| compound | symmetry | case | functional | calculated smallest direct gap [eV] |
|---|---|---|---|---|
| Ag₃GeF₇ | R3m, no. 160 | +3% uniaxial strain along [11-20] | TASK | 2.148 |